We ran r²SCAN on MoTiV₂ [P4/mmm, #123] and found that its 400–700 nm absorption cross section per volume of a sphere in water in the small-particle limit is 11 μm²/μm³ and its 700–1350 nm absorption cross section per volume of a sphere in water in the small-particle limit is 4.4 μm²/μm³.
When CaCuGe₃ [I4mm, #107] is calculated with r²SCAN, the 400–700 nm absorption cross section per volume of a sphere in water in the small-particle limit is 11 μm²/μm³ and the 700–1350 nm absorption cross section per volume of a sphere in water in the small-particle limit is 3.5 μm²/μm³.
We ran r²SCAN on Cu₂Mg₃Pd [P4/mmm, #123] and found that its 400–700 nm absorption cross section per volume of a sphere in water in the small-particle limit is 20 μm²/μm³ and its 700–1350 nm absorption cross section per volume of a sphere in water in the small-particle limit is 1.9 μm²/μm³.
We ran r²SCAN on AuMgSb [F4̄3m, #216] and found that its 400–700 nm absorption cross section per volume of a sphere in water in the small-particle limit is 8.5 μm²/μm³ and its 700–1350 nm absorption cross section per volume of a sphere in water in the small-particle limit is 4.4 μm²/μm³.
We ran r2SCAN+rVV10 on BiLa₃NP [P2₁/m, #11] and found that its 400–700 nm absorption cross section per volume of a sphere in water in the small-particle limit is 11 μm²/μm³ and its 700–1350 nm absorption cross section per volume of a sphere in water in the small-particle limit is 2.8 μm²/μm³.
When YAgGa [P-62m] is calculated with r²SCAN, the 400–700 nm absorption cross section per volume of a sphere in water in the small-particle limit is 18 μm²/μm³ and the 700–1350 nm absorption cross section per volume of a sphere in water in the small-particle limit is 7.5 μm²/μm³.
When CrGaMn₂ [P4/mmm, #123] is calculated with r²SCAN, the 400–700 nm absorption cross section per volume of a sphere in water in the small-particle limit is 16 μm²/μm³ and the 700–1350 nm absorption cross section per volume of a sphere in water in the small-particle limit is 6.1 μm²/μm³.
When AlNi₂Zn₂ [Imma, #74] is calculated with r²SCAN, the 400–700 nm absorption cross section per volume of a sphere in water in the small-particle limit is 23 μm²/μm³ and the 700–1350 nm absorption cross section per volume of a sphere in water in the small-particle limit is 6.0 μm²/μm³.
When Cu5Ga [C2/m] is calculated with r²SCAN, the 400–700 nm absorption cross section per volume of a sphere in water in the small-particle limit is 26 μm²/μm³ and the 700–1350 nm absorption cross section per volume of a sphere in water in the small-particle limit is 0.88 μm²/μm³.
We ran r²SCAN on LaSc₂Y [Cmmm, #65] and found that its 400–700 nm absorption cross section per volume of a sphere in water in the small-particle limit is 19 μm²/μm³ and its 700–1350 nm absorption cross section per volume of a sphere in water in the small-particle limit is 4.8 μm²/μm³.
We ran r²SCAN on NiPd₃ [Pmm2, #25] and found that its 400–700 nm absorption cross section per volume of a sphere in water in the small-particle limit is 16 μm²/μm³ and its 700–1350 nm absorption cross section per volume of a sphere in water in the small-particle limit is 3.7 μm²/μm³.
We ran r²SCAN on Al₂Fe₅V [I4/mmm, #139] and found that its 400–700 nm absorption cross section per volume of a sphere in water in the small-particle limit is 11 μm²/μm³ and its 700–1350 nm absorption cross section per volume of a sphere in water in the small-particle limit is 5.2 μm²/μm³.
When Mg5NiCu4 [P4/mmm] is calculated with r²SCAN, the 400–700 nm absorption cross section per volume of a sphere in water in the small-particle limit is 15 μm²/μm³ and the 700–1350 nm absorption cross section per volume of a sphere in water in the small-particle limit is 3.1 μm²/μm³.
When AuBiSb [C2, #5] is calculated with r2SCAN+rVV10, the 400–700 nm absorption cross section per volume of a sphere in water in the small-particle limit is 13 μm²/μm³ and the 700–1350 nm absorption cross section per volume of a sphere in water in the small-particle limit is 3.2 μm²/μm³.
When Ca₂Rh₂Zn [Immm, #71] is calculated with r²SCAN, the 400–700 nm absorption cross section per volume of a sphere in water in the small-particle limit is 19 μm²/μm³ and the 700–1350 nm absorption cross section per volume of a sphere in water in the small-particle limit is 6.6 μm²/μm³.
We ran r²SCAN on Al₄AuNi₅ [P4/mmm, #123] and found that its 400–700 nm absorption cross section per volume of a sphere in water in the small-particle limit is 24 μm²/μm³ and its 700–1350 nm absorption cross section per volume of a sphere in water in the small-particle limit is 5.7 μm²/μm³.
When Au₉Pt₃Sr [C2/m, #12] is calculated with r²SCAN, the 400–700 nm absorption cross section per volume of a sphere in water in the small-particle limit is 18 μm²/μm³ and the 700–1350 nm absorption cross section per volume of a sphere in water in the small-particle limit is 5.1 μm²/μm³.
When BaAu2Ga [Pnma] is calculated with r²SCAN, the 400–700 nm absorption cross section per volume of a sphere in water in the small-particle limit is 20 μm²/μm³ and the 700–1350 nm absorption cross section per volume of a sphere in water in the small-particle limit is 5.6 μm²/μm³.
When CaCr₂P₂ [I4/mmm, #139] is calculated with r²SCAN, the 400–700 nm absorption cross section per volume of a sphere in water in the small-particle limit is 17 μm²/μm³ and the 700–1350 nm absorption cross section per volume of a sphere in water in the small-particle limit is 8.7 μm²/μm³.
We ran r²SCAN on AlCa₂Ni₇P₃ [I4̄m2, #119] and found that its 400–700 nm absorption cross section per volume of a sphere in water in the small-particle limit is 24 μm²/μm³ and its 700–1350 nm absorption cross section per volume of a sphere in water in the small-particle limit is 6.6 μm²/μm³.
We ran r²SCAN on Ca₂Ga₃SiZn₄ [P4̄m2, #115] and found that its 400–700 nm absorption cross section per volume of a sphere in water in the small-particle limit is 13 μm²/μm³ and its 700–1350 nm absorption cross section per volume of a sphere in water in the small-particle limit is 6.9 μm²/μm³.
We ran r²SCAN on Al₂Ga₂Hf₃ [Immm, #71] and found that its 400–700 nm absorption cross section per volume of a sphere in water in the small-particle limit is 12 μm²/μm³ and its 700–1350 nm absorption cross section per volume of a sphere in water in the small-particle limit is 5.4 μm²/μm³.
When Ir₅Nb [Cmmm, #65] is calculated with r²SCAN, the 400–700 nm absorption cross section per volume of a sphere in water in the small-particle limit is 7.6 μm²/μm³ and the 700–1350 nm absorption cross section per volume of a sphere in water in the small-particle limit is 2.9 μm²/μm³.
We ran r²SCAN on Ga₂SrZn₆ [P4/mmm, #123] and found that its 400–700 nm absorption cross section per volume of a sphere in water in the small-particle limit is 8.9 μm²/μm³ and its 700–1350 nm absorption cross section per volume of a sphere in water in the small-particle limit is 4.4 μm²/μm³.
We ran r²SCAN on As₂CaPdRh [I4̄m2, #119] and found that its 400–700 nm absorption cross section per volume of a sphere in water in the small-particle limit is 20 μm²/μm³ and its 700–1350 nm absorption cross section per volume of a sphere in water in the small-particle limit is 7.7 μm²/μm³.
When BaO₄Pd₃ [Pm3̄n, #223] is calculated with r²SCAN, the 400–700 nm absorption cross section per volume of a sphere in water in the small-particle limit is 23 μm²/μm³ and the 700–1350 nm absorption cross section per volume of a sphere in water in the small-particle limit is 6.8 μm²/μm³.
When La2Ni3RhGa4 [P-4m2] is calculated with r²SCAN, the 400–700 nm absorption cross section per volume of a sphere in water in the small-particle limit is 20 μm²/μm³ and the 700–1350 nm absorption cross section per volume of a sphere in water in the small-particle limit is 5.7 μm²/μm³.
We ran r²SCAN on CuNbPtZn [F4̄3m, #216] and found that its 400–700 nm absorption cross section per volume of a sphere in water in the small-particle limit is 14 μm²/μm³ and its 700–1350 nm absorption cross section per volume of a sphere in water in the small-particle limit is 2.1 μm²/μm³.
We ran r²SCAN on La3Zn3Sn2 [Cmcm] and found that its 400–700 nm absorption cross section per volume of a sphere in water in the small-particle limit is 17 μm²/μm³ and its 700–1350 nm absorption cross section per volume of a sphere in water in the small-particle limit is 5.5 μm²/μm³.
When Bi₂SrZn₂ [Fmmm, #69] is calculated with r2SCAN+rVV10, the 400–700 nm absorption cross section per volume of a sphere in water in the small-particle limit is 14 μm²/μm³ and the 700–1350 nm absorption cross section per volume of a sphere in water in the small-particle limit is 4.4 μm²/μm³.
We ran r²SCAN on Ag₅O₆Se [C2/m, #12] and found that its 400–700 nm absorption cross section per volume of a sphere in water in the small-particle limit is 12 μm²/μm³ and its 700–1350 nm absorption cross section per volume of a sphere in water in the small-particle limit is 12 μm²/μm³.
When Nb2Rh3Zn [P4/mmm] is calculated with r²SCAN, the 400–700 nm absorption cross section per volume of a sphere in water in the small-particle limit is 12 μm²/μm³ and the 700–1350 nm absorption cross section per volume of a sphere in water in the small-particle limit is 4.8 μm²/μm³.